We ran r²SCAN+rVV10 on the reaction O-WF5* + MeOH → O-WF4(OMe)* + HF (co-reactant's ligand exchange; following O-H* + WF6 → O-WF5* + HF; the grafted W is bonded to one O of the surface) on low-cristobalite SiO₂(101) carrying 4.9 single (Q³) SiOH groups per 100 Å² (1.63 nm² supercell) and found that its highest occupied level of the slab relative to the vacuum level before the reaction is -8.51 eV, its position of the initial slab's lowest empty electronic state relative to E_vac is -5.16 eV and its Δμ⊥ per cell (TS minus unreacted surface, positive toward vacuum) is -0.22 e Å.
We ran rev-vdW-DF2 on C₂H₆(ads) → C₂H₅(ads) + H(ads) on Al-terminated NiAl(100) and found that its r(C···H) of the scissile bond in the transition structure is 1.48 angstrom, its ν_imag of the transition state (magnitude, slab frozen) is 1274 cm⁻¹, its net adsorbate charge at the transition state from Bader analysis is -0.76 e and its ZPE correction to the forward barrier is -0.17 eV.